Simulation summary

DD-PBE0 on HSE06 geometries run on monoclinic Ga2O3, (V_O + Ca_Ga) complex, charge +2, spin 1/2, on the Ga site with 4 O at a mean 1.84 Å and the O site with 3 Ga at a mean 1.91 Å, about C1 symmetry, nucleus: Ga with 4 O at 1.82 to 1.85 Å, 3.33 Å from the atom with the most spin finished: ⁶⁹Ga quadrupolar coupling constant CQ = 17.1 MHz, integrated spin magnetization in the atom's Voronoi volume = -0.002 electrons
r2SCAN on HSE06 geometries run on GaN, (N_i + P_N) complex, charge 0, spin 1/2, about Cs symmetry, nucleus: Ga with 3 N at 1.92 to 1.93 Å and 1 P at 2.17 Å, 2.17 Å from the atom with the most spin finished: ⁶⁹Ga quadrupolar coupling constant CQ = 9.65 MHz, integrated spin magnetization in the atom's Voronoi volume = -0.003 electrons